crystal, case, theory, remark, core-level O 1s binding-energy shift (relative to its element's mean in the defect-free film) [eV]
amorphous InGaZnO4 of low density (5.53 g/cm³), "O atom (neighbours Ga at 1.86 Å (which has 4 O), In at 2.20 Å (6 O), In at 2.22 Å (5 O), In at 2.29 Å (5 O)), defect-free, quenched sample 1", HSE06 ΔSCF on r2SCAN geometries, not checked against measurements; a learned potential made the glass, 0.44